Computed values

DFT-r2SCAN gives Mo [Im-3m] (under isotropic tensile stress) a three times the bulk modulus (3B) of 812 GPa.
DFT-r2SCAN gives CoSi2 (cobalt silicide) [Fm-3m] (CaF2 prototype, uniform dilation under tensile load) a three times the bulk modulus (3B) of 594 GPa.